Formula  System  Functional  Remark  Wave number (harmonic) [cm⁻¹]
α-cristobalite SiO₂(101) surface with 4.9 single silanol groups per nm²  band of the Hf-O stretch of OH bonded to Hf (mixed with the bend of OH bonded to Hf; the 2nd highest in wavenumber of 3 such; one mode per cell) at the reacting site before the step Hf-O-H* + ZnEt2 → Hf-O-ZnEt* + C2H6 (earlier: HfCl4 binds at O-H and loses Cl as HCl, then H2O replaces the grafted group's Cl with OH, releasing HCl (three times)), cell area 1.6 nm²  r2SCAN+rVV10  such values missed their lab check in r2SCAN+rVV10; less sure, as it couples to atoms that were held  616